Calculated properties

Within PET-OMat-S (machine-learned potential), the (100) surface of HfCuSiAs (P4/nmm) (3.6 Å film) is found to have a surface energy σ of 1.29 J/m2.